Relaxed structures from a DFT study of the aqueous cleavage of the Ta-O bond of TaO(OH)2-OTaO(OH)2 (a cluster model of Ta2O5) by F⁻; 4 further explicit waters

They can include metastable forms and fragments. Learned potentials proposed many of the starting structures.

The reactants' complex (1 F, 12 H, 11 O and 2 Ta atoms, charge -1, singlet), relaxed in B3LYP-D4 in a continuum of water:
26
pbc="F F F"
O 1.71 -1.701 1.696
Ta 0.529 -1.698 0.358
O -0.535 -3.287 0.894
O 1.677 -2.569 -0.982
O 0.712 0.132 -0.341
Ta 0.392 1.62 -1.518
O -0.336 0.328 -2.859
O 1.947 2.149 -2.186
O -0.881 3.015 -2.088
F -0.509 1.591 2.363
O -1.115 -1.716 -1.372
O -1.112 -0.668 1.46
O 0.338 2.711 0.364
O 1.752 0.511 3.404
H -1.411 -3.456 0.518
H 1.322 -2.7 -1.874
H -0.782 0.662 -3.651
H -1.794 3.049 -1.764
H -1.255 -2.55 -1.846
H -0.913 -1.02 -2.059
H -1.527 -1.189 2.164
H -0.902 0.253 1.84
H -0.025 3.61 0.334
H -0.021 2.248 1.226
H 0.942 0.966 3.083
H 1.799 -0.29 2.835

An intermediate (1 F, 12 H, 11 O and 2 Ta atoms, charge -1, singlet), relaxed in B3LYP-D4 in a continuum of water:
26
pbc="F F F"
O 2.387 -1.904 1.418
Ta 0.716 -1.626 0.872
O 0.032 -3.466 1.203
O 0.827 -2.072 -1.142
O 0.855 0.251 0.14
Ta 0.347 1.623 -1.036
O -0.014 2.938 0.316
O -1.522 0.887 -1.143
O 2.156 2.199 -1.538
F -0.26 2.719 -2.594
O -1.608 -1.314 0.281
O -0.066 -0.838 2.571
O 0.665 0.011 -2.633
O -0.762 1.795 2.65
H -0.875 -3.68 0.941
H 0.546 -2.95 -1.434
H -2.075 1.025 -1.925
H 2.398 2.575 -2.395
H -1.692 -0.488 -0.281
H -2.177 -1.169 1.052
H 0.461 -0.977 3.371
H -0.531 0.828 2.601
H 0.733 -0.884 -2.141
H 1.491 0.11 -3.131
H -1.723 1.817 2.774
H -0.309 2.593 1.204

An intermediate (1 F, 12 H, 11 O and 2 Ta atoms, charge -1, singlet), relaxed in B3LYP-D4 in a continuum of water:
26
pbc="F F F"
O 2.597 -0.389 1.84
Ta 1.625 -1.062 0.52
O 0.93 -2.699 1.422
O 3.065 -1.941 -0.502
O -0.191 -0.078 0.98
Ta -1.987 0.661 -0.03
O -3.622 1.303 -0.84
O -0.831 0.9 -1.538
O -1.515 2.347 0.84
F -2.848 0.087 1.667
O 1.667 0.505 -0.851
O 0.233 -2.077 -1.146
O -2.24 -1.27 -0.601
O 1.15 2.945 0.316
H 1.148 -2.803 2.36
H 2.871 -2.376 -1.345
H 0.157 0.765 -1.438
H -0.586 2.667 0.734
H -0.166 0.233 1.898
H 2.369 0.472 -1.516
H 1.703 3.024 1.108
H 0.429 -1.761 -2.041
H -2.664 -1.887 0.014
H -0.73 -1.849 -0.99
H -3.971 2.204 -0.773
H 1.408 2.078 -0.09

An intermediate (1 F, 12 H, 11 O and 2 Ta atoms, charge -1, singlet), relaxed in B3LYP-D4 in a continuum of water:
26
pbc="F F F"
O -0.415 0.143 2.206
Ta -0.902 1.637 0.893
O -1.601 2.694 2.398
O -1.472 3.067 -0.339
O -0.064 0.442 -0.726
Ta 1.644 -0.841 -0.928
O 3.166 -2.026 -1.192
O 0.324 -2.197 -1.567
O 2.766 0.759 -0.563
F 1.629 -0.187 -2.816
O 1.403 -1.239 0.925
O -2.486 0.567 0.449
O -2.129 -2.104 -0.264
O 0.952 2.211 0.981
H -1.52 2.342 3.296
H -2.359 3.133 -0.718
H -1.246 -2.16 -0.706
H 3.058 1.339 -1.282
H -2.431 -0.388 0.212
H 0.722 -0.773 1.5
H -1.134 -0.438 2.493
H 0.126 -2.304 -2.508
H -2.043 -2.658 0.526
H -0.782 0.133 -1.297
H 3.096 -2.952 -1.467
H 1.699 1.799 0.493

The products' complex (1 F, 12 H, 11 O and 2 Ta atoms, charge -1, singlet), relaxed in B3LYP-D4 in a continuum of water:
26
pbc="F F F"
O -0.858 -3.801 0.19
Ta -1.257 -1.96 0.733
O -3.18 -2.325 0.696
O -0.903 -2.494 2.616
O 0.934 -1.535 0.82
Ta 1.063 2.123 -0.987
O 0.212 3.679 -1.911
O -0.033 0.927 -2.207
O 2.191 3.437 -0.057
F 2.46 1.973 -2.41
O -0.184 1.863 0.418
O -1.061 -1.165 -0.984
O 2.066 0.487 -0.239
O -1.549 -0.097 1.489
H -3.806 -1.597 0.826
H -0.52 -1.899 3.276
H 1.356 -1.659 1.683
H 2.795 4.071 -0.469
H -0.454 3.492 -2.588
H -0.705 1.124 0.857
H -0.688 -4.55 0.778
H 0.21 0.813 -3.137
H 2.837 0.195 -0.746
H 1.375 -0.715 0.382
H -0.642 -0.398 -1.472
H -1.658 0.014 2.444

The reactants' complex (1 F, 12 H, 11 O and 2 Ta atoms, charge -1, singlet), relaxed in B3LYP-D4 in a continuum of water:
26
pbc="F F F"
O 1.998 -1.244 1.83
Ta 0.715 -1.674 0.486
O 0.127 -3.493 1.074
O 1.929 -2.604 -0.749
O 0.814 0.038 -0.369
Ta 0.053 1.664 -1.18
O -1.346 0.568 -2.109
O 1.15 1.965 -2.544
O -0.868 3.423 -1.184
F 2.377 1.247 2.138
O -0.831 -1.951 -1.227
O -0.915 -1.014 1.496
O 1.261 2.534 0.418
O -1.477 1.374 0.632
H -0.679 -3.665 1.581
H 1.691 -3.377 -1.279
H -1.337 0.578 -3.077
H -1.461 3.671 -0.46
H -1.113 -1.067 -1.596
H -1.645 -2.42 -0.982
H -1.645 -1.591 1.756
H 2.191 -0.26 1.99
H 1.744 1.972 1.179
H 1.046 3.415 0.755
H -2.415 1.462 0.404
H -1.364 0.45 1.019
